DFT results

With PET-OMAD-S (machine-learned potential), we obtain for orthorhombic ScSbGa<sub>2</sub>YN<sub>5</sub> in Imm2 (remark: doubtful: the cell and its end members may not have kept one structure) a ΔE<sub>mix</sub> vs. I-4m2 Sc<sub>2</sub>Ga<sub>2</sub>YN<sub>5</sub> and I-4m2 Sb<sub>2</sub>Ga<sub>2</sub>YN<sub>5</sub> of -0.972 meV/atom.